[DFT (PBEsol)] Q³ α-cristobalite SiO2(101) surface (4.9 SiOH nm⁻²), band of the O-H stretch of weakly hydrogen-bonded OH bonded to Si (the lower in wavenumber of 2 such; 2 modes per cell) at the reacting site before the step O-H* + SiMe3Cl → O-SiMe2Cl* + CH4, in-plane cell area of 1.6 nm² (remark: not checked against measurements; rough, from few k-points): infrared intensity (per cell, summed over both in-plane directions) = 1100 km/mol